DFT results

Calculations on the (0 1 -1) CuWO4 surface in P-1, triclinic (top layer O, then Cu, from the bulk band edges) with r2SCAN meta-GGA yield an ionization potential of 6.56 eV.

Calculations on the (0 1 0) MgNi2O3 surface in Immm, orthorhombic (top layer MgNi2O3, then MgNi2O3, from the bulk band edges) with r²SCAN+U yield an ionization potential of 5.25 eV.